Formula, Space group, System, Theory, Calculated energy gap [eV]
Ga2Co(001), No. 63, 17.2 Å film, HSE06, 0.00
lithium metastannate (Li2SnO3), No. 36, "(100) face, 10.1 Å film", PBEsol, 2.33
Al2Co3Mg, No. 123, -, HSE06, 0.00
SrFeN2, -, "(110) film, about 9 Å thick (on the ordered crystal's own axes), with As for the outermost N", HSE06, 0.00
In3Sc2Ca, No. 123, -, HSE12s, 0.00
Ag3Mg4(100), No. 139, 8.3 Å film, HSE06, 0.00
Pt5Ge(110), No. 12, 13.4 Å film, HSE06, 0.00
Rh2CoSe6, C2/m, "(110) surface, 3.6 Å film", HSE06, 0.00